First-principles data

| Compound | Case | Theory | Remark | Shortest bond length C-C [Å] | Longest bond length C-C [Å] | Bond length C-Ru [Å] | Height above the adsorbate-free surface's top heavy atom [Å] |
|---|---|---|---|---|---|---|---|
| bare RuAl(110) | C atom (in C8H10O2Ru; bonded to 3 C and Ru; one of 2 alike) of reacted tricarbonyl(2,3-dimethylbutadiene)ruthenium (split into C8H10O2Ru (on Al and Ru) and CO (on Ru)), coverage 1.00 per nm² | r²SCAN+rVV10 | other products may be lower | 1.41 | 1.50 | 2.21 | 4.2 |
| bare (110)-oriented molybdenum surface | C atom (in C8H10O2Ru; bonded to 3 C and Ru; one of 2 alike) of reacted tricarbonyl(2,3-dimethylbutadiene)ruthenium (split into C8H10O2Ru (on Mo) and CO (on Mo)), areal coverage of 0.89 per square nanometer | r²SCAN+rVV10 | other products may be lower | 1.42 | 1.50 | 2.20 | 4.3 |